Q: What does r2SCAN+U+rVV10 give for CoTlKI4 in P2_1/m?
A: The mean Bader basin volume V_Bader of K is 22.8 Å^3, the mean Bader basin volume V_Bader of Tl is 33.4 Å^3, the mean Bader basin volume V_Bader of Co is 15.2 Å^3 and the mean Bader basin volume V_Bader of I is 50.7 Å^3.

Q: What does DFT (r2SCAN) give for Pt3RuU2Si4 in P-4m2?
A: The mean Bader basin volume V_Bader of U is 19.9 Å^3, the mean Bader basin volume V_Bader of Ru is 18.3 Å^3, the mean Bader basin volume V_Bader of Pt is 22.8 Å^3 and the mean Bader basin volume V_Bader of Si is 11.2 Å^3.

Task: estimate the r2SCAN+U result for ordered Mg0.5Zn0.5MnO3 in R3.
Answer: mean Bader basin volume V_Bader of Mg 4.6 Å^3, mean Bader basin volume V_Bader of Zn 8.9 Å^3, mean Bader basin volume V_Bader of Mn 6.6 Å^3 and mean Bader basin volume V_Bader of O 11.7 Å^3

Q: What does DFT (r2SCAN) give for TiNbNi in Ima2?
A: The mean Bader basin volume V_Bader of Ti is 11.3 Å^3, the mean Bader basin volume V_Bader of Nb is 18.3 Å^3 and the mean Bader basin volume V_Bader of Ni is 15.5 Å^3.

Q: What does r2SCAN+rVV10 give for CuRhCl4 in P-1?
A: The mean Bader basin volume V_Bader of Cu is 13.7 Å^3, the mean Bader basin volume V_Bader of Rh is 13.4 Å^3 and the mean Bader basin volume V_Bader of Cl is 23.5 Å^3.

Task: estimate the DFT (r2SCAN) result for Cs2Rb2RuO4 in C2/m.
Answer: mean Bader basin volume V_Bader of Cs 34.1 Å^3, mean Bader basin volume V_Bader of Rb 26.1 Å^3, mean Bader basin volume V_Bader of Ru 18.7 Å^3 and mean Bader basin volume V_Bader of O 16.4 Å^3

Q: What does DFT (r2SCAN) give for Sn4Sc3Y2 in P2_1/c?
A: The mean Bader basin volume V_Bader of Y is 17.9 Å^3, the mean Bader basin volume V_Bader of Sc is 12.9 Å^3 and the mean Bader basin volume V_Bader of Sn is 38.0 Å^3.

Task: estimate the r2SCAN+rVV10 result for NpPb2Tl3Te6 in C2/m.
Answer: mean Bader basin volume V_Bader of Tl 30.7 Å^3, mean Bader basin volume V_Bader of Pb 27.6 Å^3, mean Bader basin volume V_Bader of Np 22.8 Å^3 and mean Bader basin volume V_Bader of Te 40.9 Å^3

Q: What does DFT (r2SCAN) give for Al4PtGe in P4/mmm?
A: The mean Bader basin volume V_Bader of Pt is 41.8 Å^3, the mean Bader basin volume V_Bader of Al is 8.0 Å^3 and the mean Bader basin volume V_Bader of Ge is 33.0 Å^3.

Q: What does DFT (r2SCAN) give for Ga3Nb4Sc2C3 in C2/c?
A: The mean Bader basin volume V_Bader of Sc is 11.0 Å^3, the mean Bader basin volume V_Bader of Nb is 14.0 Å^3, the mean Bader basin volume V_Bader of Ga is 21.9 Å^3 and the mean Bader basin volume V_Bader of C is 12.6 Å^3.

Q: What does DFT (r2SCAN) give for Ni6Ge2As in P-62m?
A: The mean Bader basin volume V_Bader of Ni is 11.2 Å^3, the mean Bader basin volume V_Bader of Ge is 13.5 Å^3 and the mean Bader basin volume V_Bader of As is 13.7 Å^3.

Task: estimate the DFT (r2SCAN) result for AlAuCa in P2_1/m.
Answer: mean Bader basin volume V_Bader of Ca 13.8 Å^3, mean Bader basin volume V_Bader of Au 36.7 Å^3 and mean Bader basin volume V_Bader of Al 13.5 Å^3

Q: What does DFT (r2SCAN) give for ordered SrIr2Sb0.5As1.5 in P-4m2?
A: The mean Bader basin volume V_Bader of Sr is 17.1 Å^3, the mean Bader basin volume V_Bader of Ir is 22.3 Å^3, the mean Bader basin volume V_Bader of Sb is 18.8 Å^3 and the mean Bader basin volume V_Bader of As is 17.7 Å^3.

Task: estimate the DFT (r2SCAN) result for GaPt2LaSi in P4/nmm.
Answer: mean Bader basin volume V_Bader of La 20.7 Å^3, mean Bader basin volume V_Bader of Pt 23.8 Å^3, mean Bader basin volume V_Bader of Ga 14.1 Å^3 and mean Bader basin volume V_Bader of Si 12.3 Å^3

Q: What does DFT (r2SCAN) give for ordered SrZn2Sn1.5Ge0.5 in P-4m2?
A: The mean Bader basin volume V_Bader of Sr is 20.3 Å^3, the mean Bader basin volume V_Bader of Zn is 18.9 Å^3, the mean Bader basin volume V_Bader of Sn is 30.6 Å^3 and the mean Bader basin volume V_Bader of Ge is 25.7 Å^3.

Task: estimate the DFT (r2SCAN) result for WLi4O5 in P-1.
Answer: mean Bader basin volume V_Bader of Li 2.9 Å^3, mean Bader basin volume V_Bader of W 8.5 Å^3 and mean Bader basin volume V_Bader of O 13.7 Å^3